Compound	Space group	Case	Method	Remark	Result
tetragonal Al2BeSiO6	P42/nmc	-	r2SCAN	-	net magnetic moment μ 0.0 Bohr magnetons per atom
orthorhombic Co3Mn	Cmmm	-	r2SCAN	-	calculated band gap 0.0 eV
cubic Fe4CoCdO8	F-43m	temperature: 300, grain: 50	Boltzmann equation in PET-OMat, on a structure that the potential relaxed and DFT didn't	-	fractional contribution of the wave-like channel to κph at T = 300 K from the BTE using a machine-learning potential (MLP) 5.87 %; four-phonon scattering rate normalized to the total rate for heat-carrying phonons at 300 K (BTE with MLP force constants) 4.0 %; phonon mean free path at which the normalized cumulative κL reaches 0.5 (BTE with an MLFF, T = 300 K) 71.7 nm; MLIP lattice thermal conductivity in the a direction at 300 K from the phonon BTE 8.71 W/mK; MLIP-based phonon thermal conductivity in the b direction at 300 K from Boltzmann transport theory 8.71 W/mK; lattice contribution to the c-axis thermal conductivity at 300 K from Boltzmann transport theory with a machine learning potential (MLP) 8.71 W/mK
orthorhombic AgNa5P2	Pmn21	-	r2SCAN	-	volume 23 A^3/atom
orthorhombic In2ZnNF5	Pmn21	-	r2SCAN+rVV10	or more	highest hole effective mass in any crystal direction 50 m_0
monoclinic FePrO4	P21/c	-	r2SCAN	-	formation energy per atom -2.3 eV per atom
trigonal Be2CsSbF8	P-3	-	rev-vdW-DF2	-	net magnetic moment μ 0.0 Bohr magnetons per atom
rhombohedral YMoB2O6	R-3	-	HSE06	-	calculated band gap 4.0 eV